{"formula": "ScLa2Al2", "sg": "Cmmm", "xc": "GGA-PBEsol", "polycrystalline longitudinal sound velocity [km/s]": 4.145, "transverse acoustic velocity v_T in polycrystalline form [km/s]": 2.399, "Debye characteristic temperature from elastic data [K]": 267.5}
{"formula": "AlGa3Sb3P", "sg": "R3m", "xc": "PET-OMat-S (machine-learned potential)", "polycrystalline longitudinal sound velocity [km/s]": 4.390, "transverse acoustic velocity v_T in polycrystalline form [km/s]": 2.545, "Debye characteristic temperature from elastic data [K]": 278.2}
{"formula": "ordered Ba0.5Sr0.5Mg2", "sg": "F-43m", "xc": "MACE-MPA-0 (machine-learned potential)", "polycrystalline longitudinal sound velocity [km/s]": 3.846, "transverse acoustic velocity v_T in polycrystalline form [km/s]": 2.247, "Debye characteristic temperature from elastic data [K]": 231.8}
{"formula": "intermetallic MoWAl", "sg": "Cmcm", "xc": "GGA-PBEsol", "polycrystalline longitudinal sound velocity [km/s]": 5.655, "transverse acoustic velocity v_T in polycrystalline form [km/s]": 3.016, "Debye characteristic temperature from elastic data [K]": 404.6}
{"formula": "intermetallic Pt6MgAl", "sg": "Fm-3m", "xc": "HSE", "polycrystalline longitudinal sound velocity [km/s]": 4.553, "transverse acoustic velocity v_T in polycrystalline form [km/s]": 2.351, "Debye characteristic temperature from elastic data [K]": 319.2}
{"formula": "BaAgInSn2", "sg": "Imm2", "xc": "GGA-PBEsol", "polycrystalline longitudinal sound velocity [km/s]": 3.256, "transverse acoustic velocity v_T in polycrystalline form [km/s]": 1.614, "Debye characteristic temperature from elastic data [K]": 178.1}
{"formula": "strontium calcium silver antimonide (SrCaAgSb)", "sg": "F-43m", "xc": "MACE-MPA-0 (machine-learned potential)", "polycrystalline longitudinal sound velocity [km/s]": 3.286, "transverse acoustic velocity v_T in polycrystalline form [km/s]": 1.764, "Debye characteristic temperature from elastic data [K]": 189.7}
{"formula": "copper thiophosphate", "sg": "P-43m", "xc": "PET-OMAD-S (machine-learned potential)", "polycrystalline longitudinal sound velocity [km/s]": 5.656, "transverse acoustic velocity v_T in polycrystalline form [km/s]": 2.781, "Debye characteristic temperature from elastic data [K]": 363.4}
{"formula": "intermetallic Al2Ir", "sg": "C2/m", "xc": "GGA-PBEsol", "polycrystalline longitudinal sound velocity [km/s]": 5.075, "transverse acoustic velocity v_T in polycrystalline form [km/s]": 2.682, "Debye characteristic temperature from elastic data [K]": 366.8}
{"formula": "intermetallic VCr3W2", "sg": "Amm2", "xc": "HSE", "polycrystalline longitudinal sound velocity [km/s]": 6.039, "transverse acoustic velocity v_T in polycrystalline form [km/s]": 3.102, "Debye characteristic temperature from elastic data [K]": 439.3}
{"formula": "ruthenium monoboride", "sg": "P63/mmc", "xc": "GGA-PBEsol", "polycrystalline longitudinal sound velocity [km/s]": 8.186, "transverse acoustic velocity v_T in polycrystalline form [km/s]": 4.860, "Debye characteristic temperature from elastic data [K]": 743.9}
{"formula": "ordered Hf0.75Zr1.25Al", "sg": "Cm", "xc": "GGA-PBEsol", "polycrystalline longitudinal sound velocity [km/s]": 4.935, "transverse acoustic velocity v_T in polycrystalline form [km/s]": 2.796, "Debye characteristic temperature from elastic data [K]": 339.9}